DFT results

DFT (r2SCAN) predicts that the point defect V(N)⁰ (site 3 of 4) in ordered In0.75Al0.25N (Pmn2_1) (32-atom supercell, elemental reference states) has a formation energy of 1.80 eV.

DFT (r2SCAN) predicts that the point defect Fe(Ni)⁰ (site 5 of 5) in Ni8PtFe3 (P2/m) (24-atom supercell, elemental reference states) (remark: doubtful: it includes the strain energy of another functional's geometry) has a formation energy of 0.24 eV.

DFT-PBEsol predicts that the point defect Vac(Mo)⁰ in MnMoV2 (P4/mmm) (32-atom supercell, elemental reference states) has a formation energy of 2.95 eV.

DFT-PBEsol gives the point defect V(Fe)⁰ in Fe2LaBa3O9 (P-3m1) (30-atom supercell, elemental reference states) a formation energy of 7.94 eV.

DFT (LDA) predicts that a neutral Te interstitial in TiMo3S6Te2 (P1) (24-atom cell, from the pure elements) (remark: doubtful: it includes the strain energy of another functional's geometry) has a formation energy of 2.34 eV.

DFT-PBEsol gives the point defect Zn(i)⁰ in ordered ZnSe0.125Te0.875 (Cm) (32-atom supercell, elemental reference states) a formation energy of 1.76 eV.

DFT-PBEsol predicts that the point defect V(Zr)⁰ in Bi3Zr4 (I-43d) (28-atom supercell, Zr-rich conditions) has a formation energy of 0.76 eV.

PET-OMat-S (machine-learned potential) gives the point defect Ru(Co)⁰ in CoRhRu (P3m1) (27-atom supercell, elemental reference states) a formation energy of -0.01 eV.

r²SCAN+D3(BJ)-ATM gives the point defect V(Ru)⁰ in AlRuZr (Cmcm) (36-atom supercell, elemental reference states) a formation energy of 2.44 eV.

PET-OMat-S (machine-learned potential) gives a neutral Sc-on-Al antisite (12-fold site) in ScFeAl5 (P4/mmm) (28-atom cell, from the pure elements) (remark: doubtful: the cell isn't fully relaxed) a formation energy of 1.30 eV.

SCAN predicts that a neutral Ru vacancy in Mg3Ru2Ga3 (P-62m) (24-atom cell, from the pure elements) (remark: doubtful: it includes the strain energy of another functional's geometry) has a formation energy of 0.85 eV.

DFT-PBEsol gives a neutral Sc-on-Ga antisite (site 1 of 2) in ScIn3Ga2N6 (P3m1) (36-atom cell, from the pure elements) a formation energy of -2.63 eV.

DFT (r2SCAN) predicts that the point defect V(Ru)⁰ (next to 4 Pt and 8 Ru) in Pt3Ru5 (Cmm2) (32-atom supercell, Ru-rich conditions) has a formation energy of 1.38 eV.

TPSS gives the point defect V(Mg)⁰ (next to 12 Mg) in AlMg7 (I4/mmm) (40-atom supercell, Al-rich conditions) (remark: doubtful: it includes the strain energy of another functional's geometry) a formation energy of 0.88 eV.

optB88-vdW gives a neutral Ta-on-Hf antisite (next to 2 Se and 4 Te) in Hf2TaSe3Te3 (Cm) (27-atom cell, from the pure elements) (remark: doubtful: it includes the strain energy of another functional's geometry) a formation energy of 1.97 eV.

MS-PBEl predicts that the point defect V(Te)⁰ in Zr2BTe (P6_3/mmc) (32-atom supercell, elemental reference states) (remark: doubtful: it includes the strain energy of another functional's geometry) has a formation energy of 3.29 eV.